- (1 1 0)-oriented B2 IrAl surface (Pm-3m), d_slab = 19.0 Å: r2SCAN+rVV10 electron work function 5.14 eV
- (0 1 0)-oriented PtNiCu₂ surface (Cm), d_slab = 6.6 Å: BLYP electron work function 4.09 eV